formula	case	theory	remark	hop length d over the migration barrier [Å]	maximum net host-atom displacement Δr<sub>max</sub> for the jump [Å]	E<sub>m</sub> of that single hop from its higher-energy site (coarser settings) [eV]	E<sub>m</sub> of that single hop from its lower-energy site (coarser settings) [eV]
vitreous As<sub>2</sub>Se<sub>3</sub>	one NH3 molecule, at the bottleneck of one simulation cell, centered 2.03 Å from the nearest atom of the unperturbed glass, shortest guest–host contact H···Se 2.57 Å	r²SCAN+rVV10	a learned potential made the glass; a lower path may be missing	3.9	0.9	0.39	0.80